{"compound": "L12 Ni3Cr", "system": "ε_[001] = -2%, uniaxial", "method": "AM05+SOC", "magnetization M [μB/atom]": 0.54}
{"compound": "Sc2In2Se5S", "space_group": "Cm", "method": "r²SCAN0", "theoretical E_gap [eV]": 2.39}
{"compound": "InAgSr", "space_group": "Imm2, orthorhombic", "system": "biaxial ε∥ = -2.25%, (001) plane", "method": "PET-OMAD-S (machine-learned potential)", "volume [A^3/atom]": 26.1}
{"compound": "Cu2AgIr", "space_group": "P4/mmm, tetragonal", "system": "under an applied pressure of 2.5 GPa", "method": "HISS", "remark": "without LO-TO splitting", "highest Γ-point phonon frequency [cm^-1]": 226}